crystal  functional  remark  formation energy from the elements [eV per atom]
normal spinel Mg$_{2}$SnO$_{4}$  LDA  doubtful: it includes the strain energy of another functional's geometry  -2.41